Simulation summary

C$_{5}$H$_{4}$N$_{2}$O$_{3}$S$_{2}$ in P$\bar{1}$, biaxially strained by -3.6% in the (001) plane
functional: r2SCAN+D3(BJ)
longest S bond length in the first coordination shell: 1.755 Å

In1 K1 S2 in Pna2$_{1}$, biaxially strained by +1% in the (100) plane
functional: r2SCAN meta-GGA
longest S bond length in the first coordination shell: 2.502 Å
out-of-plane strain ε$_{⊥}$ for the (100) orientation: -0.827 %

C1 S2 in Pnma
functional: HSE06+D3
longest S bond length in the first coordination shell: 1.542 Å

Cd2 S1 Se1 Te2 Zn2 in Amm2, biaxially strained by -1.6% in the (001) plane
functional: DFT (PBEsol)
longest S bond length in the first coordination shell: 2.543 Å
out-of-plane strain ε$_{⊥}$ for the (001) orientation: 2.030 %

C10H20N6NiO8S2 in P-1, at 2 GPa
functional: rVV10
longest S bond length in the first coordination shell: 1.731 Å
(V − V$_{0}$)/V$_{0}$: -6.962 %

Mg4 Ni1 Pt1 S8 in C2/m, uniaxial strain ∥ [100]: -0.8%
functional: r2SCAN meta-GGA
longest S bond length in the first coordination shell: 2.580 Å
mean strain normal to the load axis: 0.288 %

C8H12S4 in P-1, at 0.5 GPa
functional: HSE06+D3
longest S bond length in the first coordination shell: 1.609 Å
(V − V$_{0}$)/V$_{0}$: -4.935 %

C32H22CuN8O4S4 in P1
functional: rVV10
longest S bond length in the first coordination shell: 1.744 Å

S5 Sn6 in C2/m, uniaxial strain ∥ [001]: -1.6%
functional: r2SCAN meta-GGA
longest S bond length in the first coordination shell: 3.391 Å
mean strain normal to the load axis: 0.695 %

C$_{10}$H$_{4}$N$_{2}$S$_{2}$ in P2$_{1}$/c, biaxially strained by +1% in the (010) plane
functional: r2SCAN+D3(BJ)
longest S bond length in the first coordination shell: 1.729 Å

Ir2 S1 Se1 Sn2 in Pc, biaxially strained by -1.2% in the (010) plane
functional: HSE06 hybrid DFT
longest S bond length in the first coordination shell: 2.636 Å
out-of-plane strain ε$_{⊥}$ for the (010) orientation: 0.669 %

C$_{2}$H$_{8}$N$_{6}$NiS$_{2}$ in P2$_{1}$/c, at 1 GPa
functional: r2SCAN+rVV10
longest S bond length in the first coordination shell: 1.761 Å
(V − V$_{0}$)/V$_{0}$: -4.260 %

S in C2/m, at 2 GPa
functional: r2SCAN+D3(BJ)
longest S bond length in the first coordination shell: 1.871 Å
(V − V$_{0}$)/V$_{0}$: -9.534 %

stibnite Sb$_{2}$S$_{3}$
functional: r2SCAN+D3(BJ)
longest S bond length in the first coordination shell: 2.673 Å

Cd1 Hg3 S2 Te3 Zn1 in Pm, biaxially strained by -1% in the (001) plane
functional: r2SCAN meta-GGA
longest S bond length in the first coordination shell: 2.698 Å
out-of-plane strain ε$_{⊥}$ for the (001) orientation: 0.795 %

O2 S1 in Aea2, at 2 GPa
functional: HSE06+D3
longest S bond length in the first coordination shell: 1.423 Å
(V − V$_{0}$)/V$_{0}$: -15.59 %

Cd4 Hg1 S4 Te1 in Cm, biaxially strained by -1.6% in the (001) plane
functional: HSE06 hybrid DFT
longest S bond length in the first coordination shell: 2.569 Å
out-of-plane strain ε$_{⊥}$ for the (001) orientation: 1.964 %

Cd2Zn4STe2Se3 in Cm, -2% biaxial strain in the (001) plane
functional: HSE06 hybrid DFT
longest S bond length in the first coordination shell: 2.543 Å
out-of-plane strain ε$_{⊥}$ for the (001) orientation: 1.454 %

C$_{28}$H$_{16}$S$_{2}$ in P2$_{1}$/c, at 3 GPa
functional: r2SCAN+D3(BJ)
longest S bond length in the first coordination shell: 1.738 Å
(V − V$_{0}$)/V$_{0}$: -12.62 %

Ge6 S1 Se4 Te1 in Cm, at 1.5 GPa
functional: HSE06 hybrid DFT
longest S bond length in the first coordination shell: 3.132 Å
(V − V$_{0}$)/V$_{0}$: -4.039 %

Pt3 S3 Se2 Te1 in Cm, biaxially strained by -0.8% in the (001) plane
functional: DFT (PBEsol)
longest S bond length in the first coordination shell: 2.438 Å
out-of-plane strain ε$_{⊥}$ for the (001) orientation: 0.098 %

Ba1 S4 Ti1 in C2/c, biaxially strained by -2% in the (100) plane
functional: r2SCAN meta-GGA
longest S bond length in the first coordination shell: 2.233 Å
out-of-plane strain ε$_{⊥}$ for the (100) orientation: 1.528 %

S4 Sb1 Sr1 in P$\bar{1}$
functional: r2SCAN meta-GGA
longest S bond length in the first coordination shell: 2.847 Å

C10H4Br2N4S4 in P21/c, at 3 GPa
functional: r2SCAN+D3(BJ)
longest S bond length in the first coordination shell: 1.724 Å
(V − V$_{0}$)/V$_{0}$: -13.66 %

O1 S8 in Pca2$_{1}$, at 6 GPa
functional: r2SCAN+D3(BJ)
longest S bond length in the first coordination shell: 2.187 Å
(V − V$_{0}$)/V$_{0}$: -20.80 %

Ag1 Cu1 S1 in Cmcm
functional: r2SCAN meta-GGA
longest S bond length in the first coordination shell: 2.440 Å

K4Ag3AuZr2S8 in C2, +0.8% uniaxial strain along [001]
functional: DFT (PBEsol)
longest S bond length in the first coordination shell: 2.550 Å
mean strain normal to the load axis: -0.259 %

C6 Cl2 N2 S4 in P2$_{1}$/c, at 8 GPa
functional: r2SCAN+D3(BJ)
longest S bond length in the first coordination shell: 1.714 Å
(V − V$_{0}$)/V$_{0}$: -21.39 %

C14H12O8S4 in P-1, +1% uniaxial strain along [001]
functional: r2SCAN+D3(BJ)
longest S bond length in the first coordination shell: 1.757 Å

Cd1 Pb1 S6 Sn4 in P2/m, at 4 GPa
functional: r2SCAN meta-GGA
longest S bond length in the first coordination shell: 2.952 Å
(V − V$_{0}$)/V$_{0}$: -5.909 %

Ge1 In2 S1 in Pmn2$_{1}$
functional: r2SCAN meta-GGA
longest S bond length in the first coordination shell: 2.707 Å

C18H14N2S4 in P21/c, -0.5% biaxial strain in the (100) plane
functional: r2SCAN+D3(BJ)
longest S bond length in the first coordination shell: 1.742 Å